aqueous conversion of [Bi(NH3)5(H2O)2]³⁺ (distorted pentagonal bipyramidal, singlet) to [Bi(NH3)5(H2O)]³⁺ (octahedral, singlet), balanced with H2O(l) by r²SCAN-D4/SMD//B3LYP-D4 with no outer waters (remark: not checked against measurements) -> ΔG° at 25 °C -3.7 kJ mol⁻¹